Computed values

## Rh(acac)3* → Rh(acac)2* + acac* on B-precovered Rh(111) (23.5 B/nm²), 1.57 nm² cell, acac: acetylacetonate
RPBE//rev-vdW-DF2 results
remark: the surface itself rearranges; the layer has a lower arrangement that the search missed; the search may have missed a lower arrangement of the layer; DFT didn't follow the whole path; the reactant is unbound in this method, so this means little
activation barrier relative to the adsorbed reactant: 1.53 eV

## reaction Ru(cod)(CO)3* → Ru(CO)3* + cod* on Ru(0001) precovered with 7.5 NH per nm², 1.59 nm² cell, cod: 1,5-cyclooctadiene
RPBE//rev-vdW-DF2 results
remark: it may split as it lands; the layer has a lower arrangement that the search missed; only an estimate, as no saddle converged; the reactant is unbound in this method, so this means little
activation barrier relative to the adsorbed reactant: 1.10 eV